First-principles data

compound; functional; remark; result
gallium-doped GeO2 with a dopant concentration of 10^19.3 cm⁻³, annealed at 1100 °C after growth at 1300 °C, an anion share of 1 and a hydrogen partial pressure of 10^0 bar; r2SCAN; hydrogen from H2 or its compound with the anion, whichever gives it the lower chemical potential; "EF (T = 300 K) 0.0544 eV; thermal ionisation energy of the acceptor 0.112 eV; log10 of the compensating charge density in e/cm³ 12.71; log10 concentration at the solubility limit (at./cm³) 20.78; dopant supersaturation -0.997 eV"
cubic GaN, doped with 10^17 cm⁻³ Mg, grown at 1200 °C with anion share 1; r2SCAN; -; EF (T = 300 K) 0.184 eV
ZnO, doped with 10^15.5 cm⁻³ Li, grown at 1050 °C with anion share 1; HSE (33% exact exchange) defect energies in mass-action equations; -; "EF (T = 300 K) 0.487 eV; log10 concentration at the solubility limit (at./cm³) 20.19; dopant supersaturation -1.35 eV"